First-principles data

r2SCAN meta-GGA gives Pd<sub>2</sub>Ge (P4/nmm, No. 129) (+2.4% biaxial strain in the (001) plane, other dimensions held) a density of states within about 0.2 eV of the Fermi level of 0.192 states/eV per atom, an energy relative to the unstrained cell of 16.93 meV/atom and a mean in-plane stress, positive in tension of 6.931 GPa.

r2SCAN+rVV10 predicts that AgCuSe<sub>6</sub> (C2/m, No. 12) (+2% biaxial strain in the (100) plane) has a density of states within about 0.2 eV of the Fermi level of 0.321 states/eV per atom, an energy relative to the unstrained cell of 2.918 meV/atom and a mean in-plane stress, positive in tension of 0.991 GPa.

r2SCAN+SOC predicts that Nb<sub>4</sub>TaC<sub>5</sub> (I4/m, No. 87) has a density of states within about 0.2 eV of the Fermi level of 0.345 states/eV per atom.

GGA-PBEsol gives Eu<sub>2</sub>BiSb<sub>2</sub> (Immm, No. 71) (-1% uniaxial strain along [010]) a density of states within about 0.2 eV of the Fermi level of 1.942 states/eV per atom, a spin polarisation near the Fermi level of 81.71 %, a largest spin moment on one atom of 6.526 μB, an energy relative to the unstrained cell of 0.614 meV/atom and a uniaxial stress, positive in tension of -0.631 GPa.